DFT results

When Ca4NiCd (space group No. 216) (compare: elements) is calculated with BEEF-vdW, the E_f (BEEF-vdW) is -0.182 eV per atom and the Bayesian error estimate for the energy of formation (BEEF-vdW) is 0.117 eV per atom.
We ran BEEF-vdW on K6HCl3 (space group No. 156) (compare: mixture) and found that its E_f (BEEF-vdW) is -1.303 eV per atom, its Bayesian error estimate for the energy of formation (BEEF-vdW) is 0.122 eV per atom, its ensemble error estimate for the energy with respect to the mixture of competing phases is 3 meV/atom and its ensemble fraction with E < E(competing-phase mixture) is 0.0 %.
We ran BEEF-vdW on NaSrCu2P2 (space group No. 164) (compare: mixture) and found that its E_f (BEEF-vdW) is -0.580 eV per atom, its Bayesian error estimate for the energy of formation (BEEF-vdW) is 0.101 eV per atom, its ensemble error estimate for the energy with respect to the mixture of competing phases is 19 meV/atom and its ensemble fraction with E < E(competing-phase mixture) is 20 %.
When Y3Au2 (space group No. 127) (compare: mixture) is calculated with BEEF-vdW, the E_f (BEEF-vdW) is -0.685 eV per atom, the Bayesian error estimate for the energy of formation (BEEF-vdW) is 0.146 eV per atom, the ensemble error estimate for the energy with respect to the mixture of competing phases is 17 meV/atom and the ensemble fraction with E < E(competing-phase mixture) is 10 %.
When YAl2Si2 (space group No. 164) (compare: mixture) is calculated with BEEF-vdW, the E_f (BEEF-vdW) is -0.362 eV per atom, the Bayesian error estimate for the energy of formation (BEEF-vdW) is 0.111 eV per atom, the ensemble error estimate for the energy with respect to the mixture of competing phases is 86 meV/atom and the ensemble fraction with E < E(competing-phase mixture) is 41 %.
We ran BEEF-vdW on LaThPd2Si6 (space group No. 99) (compare: elements) and found that its E_f (BEEF-vdW) is -0.632 eV per atom and its Bayesian error estimate for the energy of formation (BEEF-vdW) is 0.163 eV per atom.